## zinc-blende ZnS, Mn on the Zn site
DFT-HSE06 results
remark: this method missed its lab check
only thermodynamically stable charge state: 0.00 e

## BiSbTe₃ (space group P2/m), Mo on the Sb site, atomically ordered alloy
DFT-HSE06 results
remark: this method missed its lab check
only thermodynamically stable charge state: 0.00 e

## ordered Ga₀.₇₅Al₀.₂₅P (space group P4̄3m), In on the Ga site, atomically ordered alloy
DFT-HSE06 results
only thermodynamically stable charge state: 0.00 e

## rhombohedral bismuth(III) selenide (space group R3̄m), O on the Se site, 6c Wyckoff site, 3 Bi neighbors, mean distance 2.85 Å
DFT-HSE06 results
remark: a lower state may be missing; this method missed its lab check
only thermodynamically stable charge state: 0.00 e

## ordered In₀.₅Al₀.₅P (space group P4̄m2), B on the Al site
DD-RSH-CAM results
only thermodynamically stable charge state: 0.00 e

## macedonite (PTO), Sr on the Pb site
r2SCAN with HSE06 band edges results
only thermodynamically stable charge state: 0.00 e